DFT results

AgAuSnO2 (space group C2/c, monoclinic) by DFT (r2SCAN) -> ⟨d⟩ from the Sn site to its 4 NNs 2.231 Å